{"formula": "rhombohedral Ba2PbB6O12", "sg": "R-3", "xc": "r²SCAN", "shear modulus [GPa]": 20, "Young's modulus [GPa]": 53}
{"formula": "two-layer pseudowollastonite (CaSiO3)", "xc": "DD-r²SCANH", "calculated band gap [eV]": 8.7}
{"formula": "tetragonal ScNiB4", "sg": "I4/mmm", "xc": "r²SCAN", "density [g/cm³]": 4.35, "energy above competing phases [meV/atom]": 74, "cohesive energy [eV/atom]": 6.11, "states at Fermi level [per eV per atom]": 0.27}
{"formula": "tetragonal Li2BaAl2O2N2", "sg": "P4/m", "xc": "DD-r²SCANH with spin-orbit coupling", "excess of the least direct gap over the band gap by DD-r2SCANH [eV]": 0.00}